Calculated properties

formula & system & method & remark & shortest H···H distance between the molecule and an inhibitor [angstrom] & height of the precursor Ru atom above the topmost heavy atom of the undisturbed layer [angstrom] & Bader charge of the adsorbate [e] \\
\hline
bare Ru(0001) slab & tricarbonyl(1,3-cyclohexadiene)ruthenium adsorbed on a full inhibitor layer of (dimethylamino)trimethylsilane (bound by SiMe3(NMe2) → SiC5H14N* + ½ H2; 1.9 per nm²), 1.57 nm² supercell & r²SCAN+rVV10 & it binds more strongly between the inhibitors & 2.17 & 2.1 & -0.02 \\